Computed values

| Crystal | Space group | Functional | Result |
|---|---|---|---|
| AsCaPd | P-6m2 | DFT-r2SCAN | interband contribution to ε_2 at 3 eV 12; interband contribution to ε_2 at 5 eV 6.2 |
| Ag3CsHfS4 | P-43m | DFT-HSE06 | computed bandgap energy 2.37 eV |
| PdRh5Ti3 | P6_3/mcm | DFT-r2SCAN | plasma frequency 3.03 eV; root-mean-square Fermi velocity 2.79 ×10⁵ m/s; bulk resistivity × electron mean free path 16.3 ×10⁻¹⁶ Ω m²; smallest principal plasma frequency 2.63 eV; maximum plasma energy ħω_p 3.70 eV; ρλ product along the best axis 10.3 ×10⁻¹⁶ Ω m² |
| Ag2GaSr6 | Fmmm | DFT-r2SCAN | plasma frequency 2.54 eV; root-mean-square Fermi velocity 3.76 ×10⁵ m/s; bulk resistivity × electron mean free path 31.7 ×10⁻¹⁶ Ω m²; smallest principal plasma frequency 1.92 eV; maximum plasma energy ħω_p 3.42 eV; ρλ product along the best axis 19.7 ×10⁻¹⁶ Ω m² |